| Formula | Symmetry | System | Method | Remark | Result |
|---|---|---|---|---|---|
| (101) surface of α-cristobalite SiO$_{2}$ with 4.9 Q³ silanols per nm² | - | reaction Si-O-H* + SiCl4 → Si-O-SiCl3* + HCl (next cycle's ligand exchange; following O-H* + SiCl4 → O-SiCl3* + HCl and then O-SiCl3* + H2O → O-SiCl2(OH)* + HCl and then O-SiCl2(OH)* + H2O → O-SiCl(OH)2* + HCl and then O-SiCl(OH)2* + H2O → O-Si(OH)3* + HCl; the grafted Si is bonded to one O of the surface), computational cell spanning 1.63 nm^2 | rev-vdW-DF2//r²SCAN+rVV10 | not checked against measurements | pre-reaction adsorption energy (negative = energetically favorable) -0.42 eV; overall reaction energy ΔE (isolated reactants → isolated products) -0.14 eV; energy of the separated products relative to the separated reactants for the best site identified -0.53 eV; ΔE$_{rxn}$ from separated reactants to products still adsorbed on the surface -0.52 eV; energy of desorption of the volatile reaction product 0.38 eV |
| the reaction MoCl2* → MoCl* + Cl* on Si-terminated Mo5Si3(110) | - | - | harmonic transition-state theory on RPBE//rev-vdW-DF2 | the barrier may be too low, as DFT didn't follow the whole path | lg(k$_{fwd}$/s⁻¹) at 200 °C 4.2; lg(k$_{fwd}$/s⁻¹) at 300 °C 5.9; lg(k$_{fwd}$/s⁻¹) at 400 °C 7.0; common logarithm of the rate constant of the back reaction in s⁻¹ per site, at 300 °C and unit coverages 3.9 |
| alpha-alumina | R-3c | C–Zn complex (C$_{O}$–Zn$_{Al}$), charge -1, spin 1, about C1 symmetry, nucleus: Al with 5 O at 1.86 to 1.97 Å and 1 C at 2.07 Å, 2.07 Å from the atom with the most spin | r²SCAN on HSE06 geometries | - | e²qQ/h of ²⁷Al -3.73 MHz; Voronoi spin population of the atom 0.056 electrons |
| beta-Ga2O3 | C2/m | Li on Ga's site next to interstitial H, charge 0, spin 1/2, on the Ga site with 4 O at a mean 1.84 Å, about C1 symmetry, nucleus: Li with 4 O at 1.79 to 2.01 Å, part of the defect, 1.9 Å from the atom with the most spin | HSE06 | the sign means little, as η is near 1 | nuclear quadrupole coupling constant of lithium-7 0.21 MHz; asymmetry parameter η 1 |
| reaction Al(N(CH3)2)(hfac)* → Al(N(CH3)2)* + hfac* on Al/Cu-terminated η2-CuAl(001) (axes b < c < a) | - | hfac: hexafluoroacetylacetonate | rev-vdW-DF2 | the barrier may be too low, as DFT didn't follow the whole path | Al-O bond length in the transition state (breaking bond) 4.01 angstrom; ν‡ (magnitude of the imaginary frequency, fixed slab) 36 1/cm; net atomic Bader charges summed over the adsorbate in the transition state -2.38 e; ΔZPE‡ (forward) -0.06 eV |
| otherwise H-covered InN(0001)-2×2 with N adatoms | - | reaction SiH3* + H* → SiH4(g) (recombinative desorption) at an adatom and the nearest rest atom (N-SiH3 and In-H), 1.30 nm² cell | r²SCAN+rVV10 | a structure isn't fully relaxed; the reference surface relaxed to a lower form | ZPE contribution to the reaction energy, taken to the separated products -0.03 eV |
| fluorinated (-111)-oriented surface of monoclinic-phase HfO$_{2}$ with fluorine at 18.3 atoms per square nanometre | - | one impact of a neutral 50 eV Ar atom, incident along the surface normal, aim point 0.1 Å from the topmost Hf, trajectory 0.54 Å from F (1.8 Å above the top) and 0.10 Å from a top Hf, T = 0 K, depth measured down from the topmost host atom (negative above) | r²SCAN molecular dynamics | one trajectory, not a mean | projectile–nearest-atom separation at 27.5 fs 1.97 angstrom; projectile–nearest-atom separation at 38.2 fs 2.00 angstrom; projectile–nearest-atom separation at 70.2 fs 2.49 angstrom; projectile–nearest-atom separation at 100.7 fs 3.18 angstrom; projectile–nearest-atom separation at 121.2 fs 3.01 angstrom; projectile–nearest-atom separation at 152 fs 3.67 angstrom |
| vanadium | Im-3m | B trapped at a vacancy, vacancies in thermal equilibrium, B$_{2}$H$_{6}$ and H$_{2}$ partial pressures of 1 bar each, neglecting compound formation | r²SCAN | not checked against measurements; run without spin, though r2SCAN would give the crystal moments; beyond the dilute limit, so only a formal value | common logarithm of the equilibrium B-to-host atom ratio in solid solution at 100 °C 3.0; common logarithm of the equilibrium B-to-host atom ratio in solid solution at 400 °C 4.3; common logarithm of the equilibrium B-to-host atom ratio in solid solution at 800 °C 5.1 |
| Ba/Ta-codoped ZrO$_{2}$ in the antipolar Pbca phase, 3.12 cation% Ba and 6.25 cation% Ta | - | zero stress, one Zr$_{29}$Ta$_{2}$BaO$_{64}$ special quasirandom structure (SQS) | r²SCAN | not checked against measurements | shortest pseudocubic lattice parameter 5.060 angstrom; intermediate pseudocubic lattice parameter 5.116 angstrom; longest cell edge in the pseudocubic setting 5.281 angstrom |
| CH$_{3}$CHCHN(CH$_{3}$)CH$_{3}$ adsorbed on Al/Cu-terminated θ-CuAl$_{2}$(101) | - | - | rev-vdW-DF2 | - | d(N_ads–Al_surf), shortest 2.22 angstrom; longest C–C bond in the adsorbed species 1.49 angstrom; largest C-N bond length inside the adsorbate 1.49 angstrom |
| the reaction Ni(CO)4(g) + 2 Al(CH3)2Cl(g) → NiAl(s) + Al(CH3)Cl2(g) + 4 CO(g) + 3 CH3(g) | - | - | CCSD(T) with measured sublimation enthalpies and rev-vdW-DF2's formation energy of the solid | - | ΔH$_{r}$ at 298 K 5.78 eV |
| additional Cl atom in a-W$_{2}$N | - | one supercell, lowest-energy site, W at 2.33, 2.43, 2.54, 2.54 and 2.55 Å | r²SCAN | a most stable site has a host atom moved to another place, and a lower one may have been missed; a learned potential made the glass | vibrational frequency ν$_{min}$ of Cl (lowest of 3 modes, fixed host) 256 1/cm; rigid-host ν$_{vib}$(Cl) for the middle of the three modes 340 1/cm; highest of the three normal-mode frequencies of chlorine in a rigid host 402 1/cm |
| third transition state in the aqueous cleavage of the Si-C bond of SiF3-CH2NH2 (a cluster model of a low-k film, as made or after a plasma) by HF2⁻ | - | 3 further explicit waters, etchant at 1 mol/L, associative path; at this point: Si-C breaks and 3 H transfers | B3LYP-D4/C-PCM | - | r(Si–C_leaving) 2.851 angstrom; absolute value of the imaginary frequency 871 1/cm |
| amorphous In-Ga mixed oxide with a molar In-to-Ga ratio of 3:1 | - | O atom (bonded to 2 In and 2 Ga; 2.44 Å from the defect) at an O vacancy holding two H (charge 0; as two H on metals; the missing O was bonded to 3 In and 1 Ga; nearest metals In at 2.1 Å, Ga at 2.2 Å, In at 2.3 Å, In at 2.4 Å and In at 3.3 Å) | LAK on r²SCAN geometries | such values missed their lab check; a learned potential made the glass | ¹⁷O quadrupole coupling C_Q (eQV_zz/h) 3.17 MHz |
| rearranged amorphous Si$_{3}$N$_{4}$ with NH$_{2}$ and NH groups | - | recoil ejection of Si(NH2) from the surface, single trajectory, 15.18 eV kick to the whole Si(NH$_{2}$) group along the outward normal (3 Si-N surface bonds, Si 2.25 Å below the topmost atom), 1.16 nm² cell at 0 K, fragment taken as the kicked atoms with the ligands they carried, less any lost on the way | r²SCAN molecular dynamics | a learned potential made the glass | kinetic energy of the departing fragment along the surface normal at t = 132.42 fs 0.25 eV; kinetic energy of the departing fragment along the surface normal at t = 186.79 fs 0.32 eV |
| substitutional aluminum (Al_Ga) with additional fluorine near the a-HfO$_{2}$/a-InGaZnO$_{4}$ heterointerface | - | 2.9 Å deep in a-InGaZnO$_{4}$, measured from interface 1 | TASK | one site in one model; shallow levels aren't counted; its depth differs with its charge | equilibrium charge state for E$_{F}$ = E$_{VBM}$ of a-InGaZnO$_{4}$ 1 e; thermodynamically stable charge state for E$_{F}$ at the a-InGaZnO$_{4}$ CBM -1 e |
| amorphous Ga-Zn mixed oxide with a molar Ga-to-Zn ratio of 1:1 | - | O atom (of a hydroxyl; neighbours Ga at 1.88 Å (which has 4 O), Zn at 2.00 Å (5 O); H at 0.966 Å; 0.97 Å from the defect) at interstitial H (charge +1; as a hydroxyl; nearest metals Ga at 2.4 Å, Zn at 2.4 Å, Ga at 3.0 Å, Zn at 3.1 Å and Zn at 3.5 Å), 1 eV smearing, energy calibration from the experimental ZnO peak position | LAK with a full core hole on r²SCAN geometries | not checked against measurements; a learned potential made the glass | σ$_{peak}$ of the O K-edge absorption (single peak) 1.47 Mb |
| In-Ga-Zn oxide (amorphous, 1:3:6 metal atomic ratio) | - | O atom (bonded to 2 Ga and 1 Zn; 2.94 Å from the defect) at interstitial H (charge +1; as a hydroxyl; nearest metals Ga at 2.4 Å, Zn at 2.6 Å, Zn at 2.6 Å, Ga at 2.8 Å and Zn at 3.1 Å) | r²SCAN | such values missed their lab check; a learned potential made the glass | ¹⁷O quadrupole coupling C_Q (eQV_zz/h) 4.24 MHz; electric field gradient asymmetry parameter 0.68 |
| Ru(CO)4 adsorbed on Ru/Si-terminated CsCl-type RuSi(110) precovered with 3.1 N(CH3)2 per nm² | - | periodic surface cell of 0.97 square nanometres | RPBE//rev-vdW-DF2 | the same calculation in rev-vdW-DF2 missed its lab check on clean surfaces; the surface itself rearranges | adsorption energy, with more negative values meaning stronger binding -1.22 eV |
| B diffusion along the Σ7 (321)[-111] symmetric tilt grain boundary in bcc Mo | - | - | RPBE | the same calculation in r2SCAN missed its lab check | interstitial B E$_{m}$ ∥ [-111] 0.74 eV; interstitial B E$_{m}$ ∥ [1-45] 3.21 eV |
| HfSiO4 | I41/amd | La on Hf's site, charge 0, spin 1/2, about C1 symmetry, nucleus: Hf with 8 O at 2.03 to 2.30 Å, 2.09 Å from the atom with the most spin | HSE06 | the defect's images may have set the spin's place | Voronoi spin population of the atom -0.013 electrons; integrated p spin density inside the atomic PAW sphere -0.001 electrons; atomic d spin population ρ$_{d}$ (PAW sphere) -0.012 electrons |
| WSi2 | I4/mmm | Cl trapped at a vacancy of W, Cl next to 5 Si | r²SCAN | - | shortest chlorine-silicon distance 2.07 angstrom; off-center displacement of Cl from the vacancy at the nearest ideal W site 0.90 angstrom |
| wurtzite gallium nitride | - | Mn–Be complex (Mn$_{Ga}$–Be$_{i}$), charge +2, spin 2, about Cs symmetry, nucleus: Ga with 4 N at 1.92 to 1.95 Å, 3.24 Å from the atom with the most spin, mean of 2 alike | HSE06 | the sign means little, as η is near 1 | ⁶⁹Ga quadrupolar coupling constant C$_{Q}$ 6.52 MHz; asymmetry parameter η 0.98 |
| amorphous In-Zn mixed oxide with a molar In-to-Zn ratio of 1:1 | - | O atom (bonded to 3 In at 2.11 to 2.13 Å), non-defective cell, melt-quench realization 5 | LAK on r²SCAN geometries | such values missed their lab check; a learned potential made the glass | ¹⁷O quadrupole coupling C_Q (eQV_zz/h) 3.26 MHz |